We ran GGA-PBEsol on the VSi2(0001) surface V vacancy (C40, Si/V-terminated) (ideal cut) (remark: not checked against measurements; uses lower magnetic states in which it wasn't relaxed; this ideal face wouldn't be stable in equilibrium) and found that its effective formation energy (against the bulk, stoichiometric crystal at 300 °C) is -0.18 eV.
We ran LAK ΔSCF on r²SCAN geometries on an O atom (neighbours Zn at 1.94 Å (which has 4 O), Zn at 1.99 Å (4 O), In at 2.10 Å (6 O), In at 2.25 Å (5 O); 2.75 Å from the defect) at an O vacancy holding one H (charge -1; as H on metal; the missing O was bonded to 2 In and 1 Zn; nearest metals Zn at 1.8 Å, In at 2.1 Å, In at 2.3 Å, In at 3.3 Å and In at 3.4 Å) in amorphous indium gallium zinc oxide with an atomic ratio of In:Ga:Zn = 2:1:3 (remark: not checked against measurements; a learned potential made the glass; metals trap two of the electrons, and in HSE06 such forms are almost never as stable as charge +1; includes a lasting rearrangement of the glass; without the cell's charged background, about 0.2 eV higher per unit of positive charge) and found that its core-level O 1s binding-energy shift (relative to its element's mean in the defect-free film) is 0.10 eV.
When the surface reaction H2O_ads → OH_ads + H_ads on Mo(110) with 2.7 × 10¹⁴ cm⁻² of preadsorbed CH2CHCH2 (1.12 nm² cell) is calculated with rev-vdW-DF2, the O-H distance in the transition state (breaking bond) is 1.30 Å, the magnitude of the transition state's imaginary frequency (rigid slab) is 1276 cm-1, the net Bader charge on the adsorbate in the transition state is -0.49 e and the zero-point correction to the forward barrier is -0.16 eV.
When the aqueous cleavage of the Zn-O bond of Zn(OH)(H2O)2-OZn(OH)(H2O)2 (a cluster model of an oxide of In, Ga, Zn or Sn, such as IGZO or ITO) by HF2⁻ with NH4⁺ (3 further explicit waters, etchant at 1 mol/L, its parts already together, a path on which the metal first binds the new group) is calculated with ωB97M-V/SMD//B3LYP-D4 (remark: this method missed its lab check; the metal has fewer neighbors than in many solids, so may react far more easily than its film; the metal may hold too few waters; ωB97M-V's barriers on metals are below measured ones; forms with a further bridge, which can be much lower, were left out), the Gibbs energy barrier at 25 °C (largest rise from the reactants or any minimum reached first, even off the path) is 37.8 kJ/mol and the log10 of the Eyring rate per bond in s⁻¹ (25 °C, 1 mol/L of preassociated etchant) is 6.2.
We ran B2GP-PLYP-D3(BJ)//ωB97X-D3(BJ) on the electron-impact fragmentation of TaOF3 gas into the cation TaOF2⁺ and the atomic anion F⁻ (remark: not checked against measurements) and found that its thermochemical threshold energy at 0 K is 12.12 eV.
When gaseous MgCp(NCO) (name: (cyclopentadienyl)(isocyanato)magnesium) is calculated with binary-encounter-Bethe (BEB) theory on Hartree-Fock orbitals with an ωB97M-V threshold (remark: not checked against measurements), the peak total electron-impact ionization cross section is 16.5 Å² and the electron energy at the peak of the ionization cross section is 78 eV.
We ran LAK on r²SCAN geometries on an O atom (bonded to 1 In, 1 Ga and 1 Zn at 1.83 to 2.10 Å) in amorphous indium gallium zinc oxide with an atomic ratio of In:Ga:Zn = 2:2:1 (defect-free, quenched sample 8) (remark: such values missed their lab check; a learned potential made the glass) and found that its quadrupole coupling C_Q of ¹⁷O is 3.78 MHz.
We ran HSE06-D3(BJ)//r²SCAN+rVV10 on the reaction B2H6(g) → BH3* + BH3(g) (dissociative adsorption; one BH3 stays on the Si atom) at the two atoms of one dimer (bare Si and bare P) on otherwise H-passivated Si(001)-2×1 surface (2.36 nm² cell) (remark: r2SCAN+rVV10 missed its lab check on barriers; a lower path may exist; no saddle was found) and found that its activation barrier (from the adsorbed state) is 1.49 eV and its overall barrier (largest rise from any state to a later one, desorption included) is 1.49 eV.
We ran r²SCAN+rVV10 on one W atom on free-standing pristine monolayer InSe (where it lands) and found that its Bader charge of W is 0.43 e, its Hirshfeld moment of W is 4.52 μB, its net spin moment is 6 μB and its shortest W-Se distance is 2.73 Å.
When the appearance of F⁺ from gaseous CF2ClI under electron impact (co-products: CFClI + 2 e⁻) is calculated with B2GP-PLYP-D3(BJ)//ωB97X-D3(BJ) (remark: this method's mean absolute error is over its lab check's limit), the thermochemical threshold energy at 0 K is 22.06 eV.
When gaseous Si(OH)(OMe)2⁺ (singlet, cation of: hydroxodimethoxosilicon) is calculated with ωB97X-D3(BJ), the shortest Si-O distance (center to ligand) is 1.556 Å, the longest Si-O distance (center to ligand) is 1.575 Å, the smallest O-Si-O angle is 119 degrees and the largest O-Si-O angle is 121 degrees.
We ran B2GP-PLYP-D3(BJ)//ωB97X-D3(BJ) on the gas-phase ion-pair formation e⁻ + B(OiPr)2 → B(OiPr)⁺ + OiPr⁻ + e⁻ (remark: not checked against measurements) and found that its thermochemical threshold energy at 0 K is 10.39 eV.